Calculated properties

r2SCAN with half a core hole run on low-density a-InGaZnO4 model with ρ = 5.53 g·cm⁻³, O atom (neighbours Zn at 1.90 Å (which has 4 O), Ga at 1.95 Å (5 O), Zn at 1.98 Å (4 O), In at 2.32 Å (6 O)), pristine structure from quench run 1, 1 eV line broadening, absolute energy scale set by the measured peak of ZnO (remark: not checked against measurements; a learned potential made the glass) finished: peak cross-section of the O K-edge absorption (1st of 3 peaks) = 1.18 Mb, peak cross-section of the O K-edge absorption (2nd of 3 peaks) = 1.04 Mb, peak cross-section of the O K-edge absorption (3rd of 3 peaks) = 0.52 Mb